DFT results

Crystal & Space group & System & Theory & Remark & Result \\
\hline
Sn2NaAgCl6 & R3, rhombohedral & - & WC & - & volume 26.6 Å³ per atom \\
Ag2ZnMg3 & P4/mmm, tetragonal & - & r2SCAN & - & volume 17.8 Å³ per atom \\
Rh6Y2BC & Fm-3m, cubic & - & MACE-MPA-0 (machine-learned potential) & - & lowest optical phonon at the zone centre (negative if imaginary) 93.66 cm⁻¹ \\
PtN2O2 & R-3m, rhombohedral & external pressure of 2 GPa & rev-vdW-DF2 & - & volume 13.0 Å³ per atom \\
NiZrGe & P6_3mc, hexagonal & - & HSE06 & - & volume 15.7 Å³ per atom \\
Nb2AuB2 & Cmmm & - & LDA & - & calculated band gap 0.00 eV \\
PtTi3Hf2 & R-3m, rhombohedral & - & PET-OMAD-S (machine-learned potential) & - & volume 17.7 Å³ per atom \\
TaScMg & I4mm, tetragonal & - & HSE06 & - & volume 21.0 Å³ per atom \\
AgBaSi6 & P4/mmm, tetragonal & cell parameters taken from BaAgGa6 & HSE06 & doubtful & density of states within about 0.2 eV of the Fermi level 0.323 states/eV per atom \\
InZn3ScO6 & R3m, rhombohedral & external pressure of 2 GPa & PBEsol & - & volume 12.2 Å³ per atom \\
MoKCl6 & R-3, rhombohedral & - & PBEsol & - & density 2.576 g/cm³; mean distance to the nearest neighbour 2.432 Å; lattice constant a 6.557 Å; lattice constant c 18.07 Å; mean distance from the K site to its 6 nearest neighbours 3.198 Å \\
PdPtTi4 & P4/mmm, tetragonal & - & r2SCAN & - & density 8.579 g/cm³; mean distance to the nearest neighbour 2.730 Å; lattice constant a 3.126 Å; lattice constant c 9.766 Å; mean distance from the Pt site to its 8 nearest neighbours 2.722 Å \\
CdIr2Ba & R-3m, rhombohedral & - & LDA & - & density of states within about 0.2 eV of the Fermi level 0.655 states/eV per atom \\
CdMn2V & Cmmm, orthorhombic & - & SevenNet-0 (machine-learned potential) & doubtful: it relaxed to a cell whose proportions differ from the given one's by over 8% & volume 14.4 Å³ per atom \\
V4WRu & P4/mmm & - & PBEsol & - & volume 13.4 Å³ per atom \\
In2YCsI6 & R3, rhombohedral & - & PBEsol & - & electron effective mass 2.11 electron masses \\
Ru2CuAl3 & Cmmm & - & r2SCAN & - & lattice constant a 4.126 Å; lattice constant b 12.50 Å; lattice constant c 3.050 Å; density 7.319 g/cm³; mean distance to the nearest neighbour 2.537 Å \\
YHfN2 & R-3m & - & LDA & - & volume 12.3 Å³ per atom \\
LiRbBr2 & Immm, orthorhombic & - & DD-RSH-CAM & - & calculated smallest direct gap 7.399 eV \\
SbRhF6 & R-3, rhombohedral & - & r2SCAN & - & lattice constant c 14.69 Å; density 4.817 g/cm³; mean distance to the nearest neighbour 2.013 Å \\
In2Ag2SeS3 & C2, monoclinic & biaxially strained by +1% in the (001) plane & evGW0@r²SCAN & - & calculated band gap 1.16 eV \\
In6NP4As & R3, rhombohedral & biaxially strained by -2% in the (0001) plane & PBEsol & without LO-TO splitting & highest zone-center phonon 476 cm⁻¹ \\
Lu2N & R-3m, rhombohedral & - & PBEsol & - & elastic constant C13 39.80 GPa; elastic constant C33 184.2 GPa; elastic constant C44 31.66 GPa; Drude plasma energy (mean over directions) 3.935 eV; Drude plasma energy (in the basal plane) 4.483 eV; Drude plasma energy (along c) 2.502 eV \\
GaCuGe & F-43m, cubic & - & PET-OMAD-S (machine-learned potential) & - & longitudinal speed of sound in a polycrystal 4.008 km/s; transverse speed of sound in a polycrystal 1.735 km/s; elastic Debye temperature 230.7 K \\